Computed values

ordered Cs₀.₅K₀.₅C (Pnma) | DFT-PBEsol | average volume per atom: 26.3 Å³ per atom
Cu₂GeS₂Se (Imm2), (010) surface plane, 5.6 Å film | DFT (r2SCAN) | ionization potential (IP): 4.97 eV
Mg₂CdN₂ (I4/mmm) | DFT-PBEsol | compression modulus: 109 GPa
TiCo2NiSi2 (P21/m), neutral Co-on-Ni antisite, 24-atom cell | DFT (r2SCAN) | average outward breathing displacement of the defect's nearest neighbours: -0.018 angstrom | maximum change in position of a host atom: 0.032 angstrom